Compound & Space group & Case & Method & Workfunction [eV] \\
\hline
Hf$_{3}$C$_{2}$N & Immm, #71 & (010) surface, Hf$_{3}$C$_{2}$N termination above Hf$_{3}$C$_{2}$N & r2SCAN meta-GGA & 3.00 \\
B2 Dy1 Ni2(310) surface & C2/c & NiB$_{2}$-terminated, with Dy beneath & r2SCAN meta-GGA & 3.99 \\